PBEsol run on ordered In0.4Al0.6P0.6As0.4 (#44) finished: lowest optical phonon at the zone centre (negative if imaginary) = 48.55 cm⁻¹
PBEsol run on Al3Cu2Ta3 (#156) finished: lowest optical phonon at the zone centre (negative if imaginary) = 89.19 cm⁻¹
PBEsol run on Cu3GeO4 (#31) finished: lowest optical phonon at the zone centre (negative if imaginary) = 49.04 cm⁻¹
SevenNet-0 (machine-learned potential) run on CuNiHfMg (#216) finished: lowest optical phonon at the zone centre (negative if imaginary) = 108.4 cm⁻¹
PBEsol run on BiAgSF2 (#63) finished: lowest optical phonon at the zone centre (negative if imaginary) = 33.55 cm⁻¹
SevenNet-0 (machine-learned potential) run on Ga3NiSc3Ge2 (#189) finished: lowest optical phonon at the zone centre (negative if imaginary) = 78.30 cm⁻¹
PBEsol run on Ag2Nb3 (#139) finished: lowest optical phonon at the zone centre (negative if imaginary) = 109.9 cm⁻¹
EAM (force field) run on Mg3Pt7 (C2/m) finished: lowest optical phonon at the zone centre (negative if imaginary) = 44.41 cm⁻¹
PET-OMat-S (machine-learned potential) run on ZnCoTi2 (#123) finished: lowest optical phonon at the zone centre (negative if imaginary) = 116.9 cm⁻¹
PBEsol run on Ti2Pd2InBi (I-42d) finished: lowest optical phonon at the zone centre (negative if imaginary) = 71.75 cm⁻¹
PBEsol run on Al6Ag (#139) finished: lowest optical phonon at the zone centre (negative if imaginary) = 55.62 cm⁻¹
PBEsol run on ordered La2Br2.5Cl0.5 (#12) finished: lowest optical phonon at the zone centre (negative if imaginary) = 44.10 cm⁻¹
PET-MAD-S 1.6+D3(BJ) (machine-learned potential) run on LuInI6 (C2) finished: lowest optical phonon at the zone centre (negative if imaginary) = 41.95 cm⁻¹
PET-MAD-S 1.6 (machine-learned potential) run on AuRu4Sc5 (#123) finished: lowest optical phonon at the zone centre (negative if imaginary) = 45.31 cm⁻¹
MACE-MPA-0 (machine-learned potential) run on AlFe2 (#164) finished: lowest optical phonon at the zone centre (negative if imaginary) = 174.7 cm⁻¹
SevenNet-0 (machine-learned potential) run on Sc4SiSe3 (#139) finished: lowest optical phonon at the zone centre (negative if imaginary) = 73.47 cm⁻¹
PBEsol run on Pb2AlZr5 (#140) finished: lowest optical phonon at the zone centre (negative if imaginary) = 57.25 cm⁻¹
SevenNet-0 (machine-learned potential) run on IrPdZnSn (I-4m2) finished: lowest optical phonon at the zone centre (negative if imaginary) = 57.61 cm⁻¹
PET-OMat-S (machine-learned potential) run on Co4AgSe8 (F-43m) finished: lowest optical phonon at the zone centre (negative if imaginary) = 80.12 cm⁻¹
PBEsol run on Sc4C2SbTe (#187) finished: lowest optical phonon at the zone centre (negative if imaginary) = 65.90 cm⁻¹
SevenNet-0 (machine-learned potential) run on Sn6Fe4Mg (#121) finished: lowest optical phonon at the zone centre (negative if imaginary) = -66.52 cm⁻¹
PBEsol run on Y4SiSe3 (#139) finished: lowest optical phonon at the zone centre (negative if imaginary) = 83.80 cm⁻¹
MEAM (force field) run on Al6Fe5 (#71) finished: lowest optical phonon at the zone centre (negative if imaginary) = 101.2 cm⁻¹
PBEsol run on Au4LaBa (#119) finished: lowest optical phonon at the zone centre (negative if imaginary) = 24.00 cm⁻¹
PBEsol run on Sn2Au2PdSb2 (#12) finished: lowest optical phonon at the zone centre (negative if imaginary) = 37.03 cm⁻¹
PBEsol run on AgLa2F8 (#12) finished: lowest optical phonon at the zone centre (negative if imaginary) = 47.13 cm⁻¹
PBEsol run on Ti6PtGe2 (P-62m) finished: lowest optical phonon at the zone centre (negative if imaginary) = 109.0 cm⁻¹
PET-OMAD-S (machine-learned potential) run on CaZn2Sn2 (I4/mmm) finished: lowest optical phonon at the zone centre (negative if imaginary) = 55.01 cm⁻¹
PET-OMat-S (machine-learned potential) run on HfYSb (#129) finished: lowest optical phonon at the zone centre (negative if imaginary) = 82.45 cm⁻¹
PBEsol run on MnCaAsH (#129) finished: lowest optical phonon at the zone centre (negative if imaginary) = 124.5 cm⁻¹
PBEsol run on ordered Hg0.6Zn0.4Te (#160) finished: lowest optical phonon at the zone centre (negative if imaginary) = 18.42 cm⁻¹
Stillinger-Weber (force field) run on ordered Hg0.2Zn0.8S0.8Se0.2 (#44) finished: lowest optical phonon at the zone centre (negative if imaginary) = 49.33 cm⁻¹